Simulation summary

WNb3 (P4/mmm)
functional: PW91
electronic density of states near the Fermi level (within about 0.2 eV): 1.150 states/eV per atom

MgAuSn (No. 216), at the lattice parameters of MgCuSn
functional: PET-OMAD-S (machine-learned potential)
remark: without LO-TO splitting
highest Γ-point phonon frequency: 270 cm^-1

CrFe4 (C2/m), +3.6% uniaxial strain along [001]
functional: MEAM (force field)
strain energy per atom: 12.06 meV atom⁻¹
uniaxial normal stress (compression negative): 8.756 GPa

L12 Fe3Ge
functional: MACE-MPA-0 (machine-learned potential)
polycrystalline P-wave velocity: 5.577 km/s
transverse wave speed cT in a polycrystalline solid: 2.771 km/s
Debye temperature from elastic constants: 402.2 K

HfZr (No. 187), at 3 gigapascals
functional: DFT-PBE
lowest q = 0 optical phonon frequency ν_opt (minus sign if imaginary): 83.60 cm^-1

PbSi5C3Ge3 (No. 156), +0.75% uniaxial deformation along [1-100]
functional: GFN1-xTB (tight binding)
electronic density of states near the Fermi level (within about 0.4 eV): 0.107 states/eV per atom
strain energy per atom: 0.354 meV atom⁻¹
uniaxial normal stress (compression negative): 0.940 GPa

HfRu2IrO8 (No. 47)
functional: SevenNet-0 (machine-learned potential)
V/N: 11.4 Å^3/atom

NiPtCu (No. 156)
functional: DFT-PBE
V/N: 13.1 Å^3/atom

Co2AlBi (No. 4), -0.5% uniaxial deformation along [010]
functional: DFT-PBE
longest Al–X distance (X = first-shell neighbor): 2.756 Å
mean lateral strain ε_lat: 0.185 %

cubic Rb2SnBr6, +0.5% equibiaxial strain in (110)
functional: GLLB-SC
computed bandgap energy: 2.86 eV

Hf2TiSnS8, 2D sheet, uniaxial strain of +1.5% in the sheet plane, transverse to the shortest primitive vector
functional: DFT-PBE
electron affinity χ: 5.68 eV

BiAlSe3 (R3c)
functional: DFT-PBE
remark: doubtful: it includes the strain energy of another functional's geometry
ΔEf: -0.50 eV/atom

Li2La2Ti3O10 (I4/mmm)
functional: r2SCAN+rVV10
hole conductivity effective mass (directional harmonic mean): 1.435 mₑ

In2SeS (No. 187), -1.6% equibiaxial strain in (0001)
functional: SevenNet-l3i5+D3(BJ) (machine-learned potential)
V/N: 27.5 Å^3/atom

HfZr3N4 (C2/m), +2.4% uniaxial strain along [010]
functional: DFT (LDA)
electronic density of states near the Fermi level (within about 0.2 eV): 0.321 states/eV per atom

Nb2AsP (Cm)
functional: DFT-r2SCAN
electronic density of states near the Fermi level (within about 0.4 eV): 0.253 states/eV per atom